Computed values

Compound & Case & Theory & ZPE correction to ΔE$_{coads}$ of both molecules before reaction [eV] & Zero-point vibrational energy correction to the overall reaction energy, separated reactants to separated products [eV] \\
\hline
H-terminated Si(100)-(2×1), one H per dimer atom & etch step (*Ge)(*Si)(*SiH)SiF + HF(g) + H2O(g) → (*Ge)(*SiH)SiF2 + *SiH + H2O(g) (HF breaking the Si-Si back bond, with H2O as the proton's relay; Ge in place of one of the site's Si neighbours), A = 1.18 nm² per surface cell & r²SCAN+rVV10 & 0.16 & 0.02 \\